Simulation summary

| crystal | space group | system | method | remark | result |
|---|---|---|---|---|---|
| ZrRhNiGa | F-43m | - | GGA-PBEsol | - | formation energy -0.67 eV/atom |
| Zr2TiPdSi4 | Pm | - | GGA-PBEsol | - | lowest ω_opt(Γ) (< 0 if imaginary) 82.18 1/cm |
| Ta3Ru | Cmcm | - | r²SCAN | - | ρ 15.99 g cm⁻³; mean nearest-neighbour (NN) spacing 2.774 Å; a-axis lattice constant 6.482 Å; b-axis lattice constant 9.065 Å; lattice constant c 4.551 Å; mean distance d_avg of the 14 nearest atoms from the Ta site 2.975 Å |
| TaSiCSn | R3m | - | AM05 | - | average DOS within approximately ±0.2 eV of the Fermi level 0.762 states/eV per atom; mean Fermi speed 3.360 10⁵ m/s |
| SnGe4 | C2/m | - | r²SCAN | - | average DOS within approximately ±0.4 eV of the Fermi level 0.037 states/eV per atom; maximum phonon frequency at Γ (simulation cell) 282.0 1/cm |
| CaPbHf2O6 | Imm2 | +3% equibiaxial strain in (100) | HSE06+BSE | - | n(589 nm) with excitonic effects 2.414 |
| SO3 | P21/c | - | HSE06+D3(BJ) | - | lowest ω_opt(Γ) (< 0 if imaginary) 41.66 1/cm |
| Pt4Cu | I4/m | - | r²SCAN+D3(BJ) | - | V/N 14.4 Å3/atom |
| Ta3Pd | Cmmm | - | revTPSS | - | average DOS within approximately ±0.2 eV of the Fermi level 0.946 states/eV per atom; mean Fermi speed 4.089 10⁵ m/s |
| Sr2ScNbO6 | Fm-3m | fixed Sr2AlNbO6 cell | r²SCAN+D3(BJ)-ATM | - | static ε_r 52.5 |
| Rb2Na2SeTe | P4mm | - | GGA-PBEsol | without LO-TO splitting | highest optical phonon frequency at Γ 187 1/cm |
| Ga3AlN3As | P3m1 | under +1.2% shear between [1-100] and [11-20] | HSE | - | average DOS within approximately ±0.2 eV of the Fermi level 0.046 states/eV per atom; energy relative to the unstrained structure 0.549 meV atom⁻¹; shear stress σ_s 1.081 GPa |
| MgCd2SeSTe | Cm | (001) plane strained biaxially by +3%, remaining dimensions unchanged | RS-DDH | - | calculated E_gap 2.02 eV |
| Mg2Si | P4/nmm | - | HSE | - | average DOS within approximately ±0.2 eV of the Fermi level 0.223 states/eV per atom |
| ZrGeO4 | I41md | - | MACE-MPA-0 (machine-learned potential) | - | elastic stiffness c44 90.48 GPa; Poisson's ratio (Voigt–Reuss–Hill average) 0.300; polycrystalline P-wave velocity 7.283 km s⁻¹; shear sound speed (polycrystalline) 3.892 km s⁻¹; Debye temperature derived from elastic moduli 572.2 K |
| YScNb2O8 | P2 | - | r²SCAN+D3(BJ) | doubtful | directionally averaged hole effective mass (harmonic mean) 2.709 m₀ |
| CdSnSSe | P-6m2 | - | HSE | - | ρ 5.904 g cm⁻³; mean nearest-neighbour (NN) spacing 2.855 Å; a-axis lattice constant 4.007 Å; lattice constant c 13.84 Å; mean distance d_avg of the 6 nearest atoms from the Sn site 2.963 Å |
| CaPtAl | P4/nmm | - | GGA-PBEsol | - | ρ × λ parallel to the c axis 34.99 10⁻¹⁶ Ω m² |
| BaMgAl | I4/mmm | - | HSEsol | - | bulk elastic modulus 27 GPa |
| NiRh2Ga3 | P4/mmm | - | r²SCAN | - | V/N 13.0 Å3/atom |
| Zr4AlB7 | P-6m2 | - | PET-OMAD-S (machine-learned potential) | - | G_Hill 170.6 GPa; Young's modulus (Voigt–Reuss–Hill average) 398.4 GPa; maximum phonon frequency at Γ (simulation cell) 782.2 1/cm; Poisson's ratio (Voigt–Reuss–Hill average) 0.168; polycrystalline P-wave velocity 8.523 km s⁻¹; shear sound speed (polycrystalline) 5.386 km s⁻¹ |
| CsNaPdO2 | C2/m | - | GGA-PBEsol | - | ρ 5.186 g cm⁻³; mean nearest-neighbour (NN) spacing 2.270 Å; a-axis lattice constant 10.85 Å; b-axis lattice constant 5.897 Å; lattice constant c 6.057 Å; β (conventional cell) 103.3 ° |
| NbHfTaC3 | Imm2 | - | PET-OMAD-S (machine-learned potential) | - | V/N 11.3 Å3/atom |
| Ta3Ga | P4/mmm | - | r²SCAN | - | V/N 17.1 Å3/atom |